Q: What does r²SCAN on HSE06 geometries give for the (F_{i} + As_{N}) complex in hexagonal gallium nitride (charge 0, spin 1/2, about Cs symmetry, nucleus: Ga with 3 N at 1.93 to 1.94 Å and 1 As at 2.30 Å, 2.3 Å from the atom with the most spin, mean of 2 alike) (remark: this charge is never the stable one)?
A: The quadrupole coupling eQVzz/h of ⁶⁹Ga is 11.4 MHz and the net spin on the atom (in its Voronoi cell) is 0.006 electrons.

Q: What does DFT-PBEsol give for Al diffusing interstitially in bixbyite yttrium oxide (path: the lowest for long-range travel, charge +1) (remark: a rival form or path lies close; not checked against measurements)?
A: The migration volume (positive if pressure raises the barrier) is 6.2 Å³, the slope of the migration barrier with tensile biaxial strain in the (001) plane (minimum over orientations) is -96 meV/%, the slope of the migration barrier with tensile biaxial strain in the (001) plane (maximum over orientations) is 17 meV/%, the slope of the migration barrier with tensile strain under uniaxial stress along [110] (minimum over orientations) is -117 meV/% and the slope of the migration barrier with tensile strain under uniaxial stress along [110] (maximum over orientations) is 40 meV/%.